Simulation summary

BaMgO₂ (P3₁21) by Boltzmann equation in r2SCAN => fraction of the phonon thermal conductivity carried by interband tunneling at 300 K (r2SCAN BTE) 9.62 %, anisotropy factor κ_lat(max)/κ_lat(min) at T = 300 K from the BTE with the r2SCAN meta-GGA 1.05, r2SCAN BTE phonon thermal conductivity κph in the direction of poorest heat conduction at 300 K 4.19 W/mK, mean ratio of phonon line width to phonon frequency at 300 K (DFT-BTE, r2SCAN) 2.29 %, orientation-averaged phonon thermal conductivity at 300 K from r²SCAN Boltzmann transport calculations 4.26 W/mK